[PBEsol, from the optical spectrum] potassium barium oxide (KBa4O5) [Immm], wavelength: 633, thickness: 10: plasma frequency of the conduction electrons = 1.38 eV
[r2SCAN, from the optical spectrum] ZnAl5 intermetallic [P-3m1]: plasma frequency of the conduction electrons = 10.12 eV